DFT results

Q: What does r²SCAN give for an In atom (bonded to 6 O; 3.95 Å from the defect) at an O vacancy (charge +2; the missing O was bonded to 1 In, 1 Ga and 1 Zn; nearest metals In at 2.1 Å, Zn at 2.2 Å, Ga at 2.4 Å, Zn at 2.9 Å and Zn at 3.0 Å) in InGaZnO4 in the amorphous state (remark: such values missed their lab check, which had only other elements; a learned potential made the glass)?
A: The ¹¹⁵In nuclear quadrupole coupling constant (C_Q) is 314 MHz and the asymmetry ηQ of the quadrupole coupling tensor is 0.18.